[a mean-field microkinetic model on optB88-vdW//rev-vdW-DF2 (worse than guessing on published processes)] MoOF₄/H₂O thermal ALD process for Mo on Mo(110), doses: 10 Pa for 2 s then 100 Pa for 10 s, with 5 s purges (remark: this model missed its lab check; saturation is unsure, as dense layers rebuild the surface; no growth of Mo, with solid MoO2 favoured; that may be false, as this functional puts deposition too far uphill): net growth per cycle (GPC) of Mo at 100 °C = 0.00 atoms/nm², net growth per cycle (GPC) of Mo at 200 °C = 0.00 atoms/nm², net growth per cycle (GPC) of Mo at 300 °C = 0.00 atoms/nm², net growth per cycle (GPC) of Mo at 400 °C = 0.00 atoms/nm²